Simulation summary

| compound | symmetry | case | theory | remark | result |
|---|---|---|---|---|---|
| CdZnTe₂ | P3m1 | Hg_Cd defect (site 3 of 3), 1 in 12 | SevenNet-l3i5 (machine-learned potential) | - | energy of substitution 0.63 eV |
| (100)-oriented In₅P₄As surface | I-4m2 | 4.2 Å film | LDA | - | valence band maximum below the vacuum level 5.46 eV |
| HfTiS2Se2 | Pm | sheet, 1 layer | r²SCAN+rVV10 | - | electron affinity 5.50 eV |
| NiIBr | - | isolated sheet | PBE | doubtful | electron affinity 4.55 eV |
| B2 MgAu | Pm-3m | Cu_Au defect, 1 in 16 | PET-OMat-S (machine-learned potential) | - | energy of substitution 1.05 eV |
| (110)-oriented orthorhombic chromium orthovanadate surface | - | 13.8 Å film | PET-OMat-S+D3(BJ) (machine-learned potential) | - | E_surf 1.90 J m-2 |
| TiTa₂NbC₄ | R3m | V_Ta (q = 0) defect (site 2 of 2), 32-atom cell | r²SCAN | - | average displacement of first-nearest-neighbor atoms away from the defect site 0.047 Å; largest displacement of a host atom 0.096 Å |
| Cs₂CuF₆ | Fm-3m | Rb_Cs defect, 12.5% Rb | PBEsol | doubtful: the average over energy may be far from the value at the Fermi level itself, and can even change the other way | near-Fermi-level density of states (DOS, window half-width ≈ 0.4 eV) 0.341 states/eV per atom; spin polarisation near the Fermi level 81.08 % |
| face-centered cubic platinum | - | Co_Pt defect, 1 in 27 | PBE | - | near-Fermi-level density of states (DOS, window half-width ≈ 0.4 eV) 1.494 states/eV per atom; spin polarisation near the Fermi level -9.47 %; net μ_spin per cell 4.21 μ_B; maximum local spin moment 2.255 μ_B |
| tungsten disilicide | - | (110)-oriented film, about 11 Å thick, with Mo for the outermost W | PBEsol | - | work function φ 4.30 eV |
| CsK₂RbI₂Br₂ | I-4m2 | - | PBEsol+D3(BJ) | - | formation energy per atom -1.89 eV atom⁻¹ |
| Ga₃AlP₂As₂ | Cm | - | PET-OMAD-S (machine-learned potential) | - | volume 21.5 Å^3/atom |
| (010)-oriented TiGeO₄ surface | Cmmm | 9.6 Å film | PBEsol | - | mean nearest-neighbour (NN) spacing 1.881 Å; film thickness measured between the outermost atomic centers 8.923 Å; separation of the closest pair of atoms 1.812 Å |
| Sn4S3Se5 | Pm | sheet, 2 layers | PBE+D3(BJ) | - | cleavage energy Ecl 0.36 J m-2 |
| Co₃Ni₂Cu₃Al₈ | Pmm2 | - | MACE-MPA-0 (machine-learned potential) | - | bulk modulus B 161 GPa |
| HfTiS₄ | - | V_Ti (q = 0) defect in a sheet, 36-atom cell, from the pure elements | PET-OMat-S (machine-learned potential) | doubtful: this method may have relaxed the cell to another structure than the given one | defect formation enthalpy ΔHf 5.37 eV |